Calculated properties

| Compound | Symmetry | Functional | Formation energy [eV/atom] |
|---|---|---|---|
| ZnRhKH₆ | P312 | r2SCAN | -0.24 |